Within r2SCAN meta-GGA, hexagonal C1 S3 U5 (No. 193) is found to have a first-step iron uptake by weight of starting material of 36.6 %.
U5ON3 (P3m1) was studied in r2SCAN meta-GGA, where its first-step iron uptake by weight of starting material equals 57.0 %.